First-principles data

1. CuAuRb2Te2, (100)-oriented slab, ~8 Å thick, indexed on the ordered crystal's axes, outermost Rb replaced by K: HISS (remark: doubtful) share of 589 nm light that the free film absorbs 0.001 %
2. CaLiSb in Pnma, (001) facet, 12.3 Å thin film: HSE06 share of 589 nm light that the free film absorbs 8.889 %, share of 193 nm light that the free film absorbs 14.52 %
3. rock-salt KBr, (001) facet, 13.1 Å thin film: mTASK (remark: doubtful) share of 589 nm light that the free film absorbs 0.000 %, share of 193 nm light that the free film absorbs 0.004 %